Calculated properties

formula	symmetry	case	functional	remark	result
non-crystalline In-Zn oxide of metal composition In:Zn = 1:2	-	O atom (neighbours In at 2.06 Å (which has 4 O), In at 2.15 Å (6 O), In at 2.29 Å (6 O); 2.64 Å from the defect) at interstitial H (charge -1; as H on metal; nearest metals Zn at 1.8 Å, In at 2.0 Å, In at 2.1 Å, Zn at 2.9 Å and Zn at 2.9 Å)	LAK ΔSCF on r2SCAN geometries	not checked against measurements; a learned potential made the glass; usually not the lowest form at this charge; includes a lasting rearrangement of the glass; without the cell's charged background, about 0.2 eV higher per unit of positive charge	core-electron binding energy shift ΔCEBE of O 1s from the O mean in the defect-free film -0.76 eV
hydroxylated m-ZrO₂(-111) slab carrying 2.3 terminal OH, 2.3 bridging OH and 2.3 H₂O per square nanometre	-	reaction O-H* + Si2Cl6 → O-Si(SiCl3)Cl2* + HCl (first ligand exchange; SiCl3 = trichlorosilyl), calculated in a cell of 1.33 square nanometers	r2SCAN+rVV10	other bonds change too	equilibrium length of the product's newly created Si-O bond 1.58 Å
hexagonal N1 Ta1	P-6m2	chlorine interstitial (Clᵢ), Cl pushes one N aside and takes its lattice position, Cl₂ atmosphere at 1 bar, barring compound formation	r2SCAN+rVV10 on rescaled r2SCAN geometries	not checked against measurements; the small cell strains the interstitial, raising its energy	log10 of the equilibrium concentration of dissolved Cl in atoms per host atom at 100 °C -127.5; log10 of the equilibrium concentration of dissolved Cl in atoms per host atom at 400 °C -72.8; log10 of the equilibrium concentration of dissolved Cl in atoms per host atom at 800 °C -47.4
H-terminated (111) face of diamond, one H on every top C atom	-	ordered monolayer of the alkyne C6H10 (C-H* + R-C≡CH → C-CH=CHR*, R = butyl), surface density 5.21 molecules per nm², 2 in each cell	BEEF-vdW on rev-vdW-DF2 geometries	this kind of calculation missed its lab check; such changes were mostly too negative	ΔWF upon coating (vacuum-level offset, band bending not included) -0.42 eV
c-In₂O₃	-	pair made of substitutional nitrogen on the oxygen site and substitutional molybdenum on the indium site (N_{O}–Mo_{In}), charge +1, spin 1/2, on the In site with 6 O at a mean 2.19 Å, about C1 symmetry, nucleus: In with 6 O at 2.12 to 2.24 Å, 3.95 Å from the atom with the most spin	r2SCAN on HSE06 geometries	the isotropic part lacks core polarization	indium-115 isotropic HFC constant 75.2 MHz; b(¹¹⁵In) (A∥ = a + 2b) 1.79 MHz
amorphous In-Ga-Zn oxide (In:Ga:Zn = 1:4:1)	-	In atom (bonded to 6 O; to 5 O without the defect; 3.54 Å from the defect) at interstitial H (charge -1; as H on metal; nearest metals In at 1.8 Å, In at 3.0 Å, Ga at 3.1 Å, Ga at 3.2 Å and Ga at 3.2 Å)	r2SCAN	not checked against measurements; a learned potential made the glass; usually not the lowest form at this charge; includes a lasting rearrangement of the glass; without the cell's charged background, about 0.2 eV higher per unit of positive charge; with the core hole its sign may differ	initial-state In 1s core-level shift (CLS) from the mean In binding energy in the defect-free film 0.09 eV; In 1s binding energy shift in the initial-state approximation, relative to the same atom without the defect -0.12 eV
the reaction Ni(PF3)4* → Ni(PF3)3* + PF3* on Ni/Si-terminated NiSi(111) precovered with 2.6 Si per nm²	-	1.54 nm² cell	r2SCAN+rVV10//rev-vdW-DF2	the same calculation in rev-vdW-DF2 missed its lab check on clean surfaces' barriers; the clean surface was searched harder than the layer; it binds differently on the clean surface	change in apparent activation energy relative to the clean surface, both measured from the gas phase 0.24 eV
GaMe3 adsorbed on GaN(0001), with three Cl for every four top Ga atoms	-	coverage 0.95 per nm², reacted: split into GaC2H6Cl (with Cl from the surface, unbound) and CH3 (on Ga), 1 Ga-C bond opened	HSE06-D3//r2SCAN+rVV10	not checked against measurements; the slab has an unscreened polarization field; other products may be lower	reactive chemisorption energy, gas-phase reference (negative = exothermic) -0.91 eV
cyclo[CCCHCHCH] adsorbed on Al/Cu-terminated θ-CuAl2(101)	-	-	RPBE//rev-vdW-DF2	the same calculation in rev-vdW-DF2 missed its lab check	E_form using CH₄ gas and H₂ gas as references 7.57 eV
macedonite (PbTiO₃)	-	substitutional palladium on the lead site (Pd_{Pb})	DD-RSH-CAM	this charge state isn't settled	distance between Pd and its nearest neighbor O in the 0 charge state 1.98 Å; Δr(Pd) from the lattice site, q = 0 1.37 Å; distance between Pd and its nearest neighbor O in the -1 charge state 2.14 Å; Δr(Pd) from the lattice site, q = -1 1.28 Å; distance between Pd and its nearest neighbor O in the -2 charge state 2.17 Å; Δr(Pd) from the lattice site, q = -2 1.42 Å
α-cristobalite SiO₂(101) surface with a single-silanol density of 4.9 nm⁻²	-	reaction O-Ni(acac)* + H2S → O-Ni(SH)* + Hacac (co-reactant's ligand exchange; following O-H* + Ni(acac)2 → O-Ni(acac)* + Hacac; the grafted Ni is bonded to one O and one OH of the surface), cell cross-section 1.63 nm² parallel to the surface	rev-vdW-DF2//r2SCAN+rVV10	r2SCAN+rVV10 missed its lab check on barriers	activation energy with respect to the adsorbed reactant 0.24 eV; transition-state energy relative to the separated reactants -0.20 eV; ΔE‡_rev (adsorbed products) 0.09 eV; energetic span δE, max(E_j − E_i) with state j after state i, desorption included 0.96 eV
reaction of Ni(dmap)2 with OH in the gas phase to form Ni(CH₃N(CH₂)CH₂CH(CH₃)O)(dmap) + H₂O	-	dmap: 1-dimethylamino-2-propoxide	transition-state theory with Eckart tunneling on PBE0-D3(BJ)//ωB97X-D3(BJ) (ωB97X-V for some structures)	not checked against measurements; overstated, as the saddle lies below the reactants	log10 of the high-pressure-limit rate constant (cm³ molecule⁻¹ s⁻¹) at 100 °C -9.3; log10 of the high-pressure-limit rate constant (cm³ molecule⁻¹ s⁻¹) at 200 °C -9.2; log10 of the high-pressure-limit rate constant (cm³ molecule⁻¹ s⁻¹) at 300 °C -9.2; log10 of the high-pressure-limit rate constant (cm³ molecule⁻¹ s⁻¹) at 400 °C -9.3
monoclinic HfO₂(001) surface after amination, with 3.8 bridging NH₂ per nm² and 3.8 bridging OH per nm²	-	band of the rock of NH2 bonded to two Hf (2 modes per cell) at the reacting site after the step N-H* + HfCl4 → N-HfCl3* + HCl, cell covering 1.1 square nanometres	PBEsol	not checked against measurements; the product may have lower forms; less sure, as it couples to atoms that were held	out-of-plane IR intensity per cell 0.1 km/mol
reaction NiCp(NO)(g) + 2 Al(CH3)3(g) → NiAl(s) + Al(CH3)2Cp(g) + HCN(g) + CO(g) + 3/2 H2(g) + 2 CH4(g)	-	-	CCSD(T) with measured sublimation enthalpies and rev-vdW-DF2's formation energy of the solid	-	enthalpy change of the reaction at 298 K -2.25 eV
bare β-Si3N4(0001)	-	O atom (in C5HF6O2; bonded to C, and to Si of the surface; one of 2 alike) of reacted hexafluoroacetylacetone (enol) (split into C5HF6O2 (on N and Si) and H (on N)), coverage 0.67 per nm²	PBEsol ΔSCF on r2SCAN+rVV10 geometries	its lab check passed, but had no case like this; the surface is metastable, as it has a lower form; other products may be lower	O 1s core-level binding energy (CLBE, from the surface's pre-adsorption vacuum level, aligned to one measured peak) 537.73 eV
zinc-blende BP	F-43m	interstitial Mo, neutral	r2SCAN + T-matrix and Boltzmann transport	this method missed its lab check; may not be converged in the phonon mesh; rough, as it's largely extrapolated to long waves; rough, as an atom is too loosely held to be harmonic	κ_lat(300 K) at a defect concentration of 1×10²¹ cm⁻³ 16.2 W m⁻¹ K⁻¹